- perovskite-type BaTiO₃ containing 2 K on Ba sites and 2 Nb on Ti sites per 8 formula units, single SQS, zero stress, space group Cm, pseudocubic a ≤ b ≤ c: PBEsol on r2SCAN+rVV10 geometries (remark: not checked against measurements) mean Born dynamical charge of potassium in the a direction 1.20 e, mean Born charge of potassium in the b direction 1.20 e, average Born effective charge of K along the c axis 1.19 e, mean Born dynamical charge of barium in the a direction 2.75 e, mean Born charge of barium in the b direction 2.75 e, average Born effective charge of Ba along the c axis 2.83 e
- rearranged form of fluorinated β-Ga2O3(010), with terminal F and bridging F, recoil ejection of O from the surface, O bonded to 4 Ga atoms of the slab and 3.01 Å lower than the highest atom, initial velocity along the outward normal, 1.37 nm² supercell, T = 0 K: r2SCAN molecular dynamics (remark: not checked against measurements) estimated asymptotic outward kinetic energy of O for an initial recoil energy of 11.9 eV 0.71 eV